First-principles data

With HSE06 hybrid DFT, we obtain for AgCs₅As₂ in R3̄m, No. 166 a calculated energy band gap of 1.3 eV.

With rVV10, we obtain for Ti2MoSeTe5 in Cm a calculated energy band gap of 0.0 eV.

With GW (G₀W₀@HSE06), we obtain for Ag₂O₃ in Fdd2, No. 43 a calculated energy band gap of 1.9 eV.

With HISS, we obtain for SnV₆Si in Pm3̄, No. 200 a calculated energy band gap of 0.0 eV.

With HISS, we obtain for ZrCoGe in Pnma (+2% uniaxial strain along [010], other dimensions held) a calculated energy band gap of 0.0 eV.

Calculations on Pb4Al6O12Te in I-43m with DFT (PBEsol) yield a calculated energy band gap of 2.3 eV.

With r²SCAN0, we obtain for Al2B4NAs5 in Cm a calculated energy band gap of 1.5 eV.

With HSE06+D3, we obtain for C₁₁H₁₃ClN₂O in P1̄, No. 2 (+1.5% axial strain along [100] at fixed cross-section) a calculated energy band gap of 4.2 eV.

Calculations on Sn₂Co₄CuMn in P4/mmm, No. 123 (under biaxial strain of +1.5% in the (001) plane, other dimensions fixed) with HISS (remark: doubtful: it relaxed to a cell whose proportions differ from the given one's by over 8%) yield a calculated energy band gap of 0.0 eV.

Calculations on Pt₅TiP in P4/mmm, No. 123 (under biaxial strain of +3% in the (001) plane, other dimensions fixed) with DFT-LDA yield a calculated energy band gap of 0.0 eV.

With HSE06 hybrid DFT, we obtain for Y₃PBi₂ in P3̄m1, No. 164 a calculated energy band gap of 0.0 eV.

With MS1, we obtain for C₆H₆BrN in P2₁/m, No. 11 (3 GPa) a calculated energy band gap of 3.9 eV.

Calculations on In3AlAs2Sb2 in P-4m2 (on the lattice of In3AlP2Sb2) with evGW0@r²SCAN yield a calculated energy band gap of 1.0 eV.

With DD-r²SCANH, we obtain for CsRbWO4 in I-4 (on the lattice of CsRbOsO4) a calculated energy band gap of 8.4 eV.

Calculations on Cu2CdGeTe4 in I-4 (-4.5% biaxial strain in the (001) plane) with DFT (PBEsol) yield a calculated energy band gap of 0.0 eV.

Calculations on Pb3SnZnTe5 in R3m with HISS (remark: doubtful: the gap is so narrow that the bands may be crossed or inverted) yield a calculated energy band gap of 0.1 eV.

Calculations on AgCdSbS4 in I-4 with HSE06 hybrid DFT yield a calculated energy band gap of 2.4 eV.

Calculations on ZnBa₃P₂O in P4/mmm, No. 123 (1.5 GPa) with HSE06 hybrid DFT yield a calculated energy band gap of 1.1 eV.

Calculations on Mo₇Ta in P4/mmm, No. 123 (under uniaxial strain of -2.4% in the [110] direction) with TPSS yield a calculated energy band gap of 0.0 eV.

Calculations on Mg₂C in Fm3̄m, No. 225 (under uniaxial strain of +1% in the [111] direction) with DFT (PBEsol) yield a calculated energy band gap of 0.7 eV.

With r²SCAN0, we obtain for Bi₄SSe₃Te₂ in R3m, No. 160 a calculated energy band gap of 1.9 eV.

Calculations on IrLaMgGe₂ in F222, No. 22 (F222 ordering) with DFT (PBEsol) yield a calculated energy band gap of 0.0 eV.

Calculations on CaS₂C₂O₆F₆ in R3̄, No. 148 ((0001) biaxial strain, ε = +1.2%) with evGW@r²SCAN yield a calculated energy band gap of 11.2 eV.

With r²SCAN50, we obtain for ScIn2YN4 in Pmm2 a calculated energy band gap of 4.5 eV.

With HSE06 hybrid DFT, we obtain for Cd₄BeS₅ in I4̄, No. 82 ((001) biaxial strain, ε = +0.75%) a calculated energy band gap of 2.6 eV.

With HSE06 hybrid DFT, we obtain for roquesite (InCuS₂) a calculated energy band gap of 1.3 eV. Measurements on it find a band gap of 1.54 eV (chalcopyrite, 298 K).

With OFR2, we obtain for PdSiS₂Te in C2/m, No. 12 a calculated energy band gap of 1.0 eV.

Calculations on LaCdPb in P63mc with HSE06 hybrid DFT (remark: doubtful) yield a calculated energy band gap of 0.0 eV.

With HSE06 hybrid DFT, we obtain for Ag₂SbOF₅ in Imm2, No. 44 (remark: doubtful: two programs disagree under PBEsol) a calculated energy band gap of 3.1 eV.

Calculations on Bi₂O₂Te in I4/mmm, No. 139 with HSE12s yield a calculated energy band gap of 0.3 eV.

Calculations on LiCuZnHfS4 in P222 (-1% uniaxial strain along [010]) with HLE16 yield a calculated energy band gap of 1.9 eV.

Calculations on V2CrS4Se2 in P3m1 with rMS-RPBEl yield a calculated energy band gap of 0.0 eV.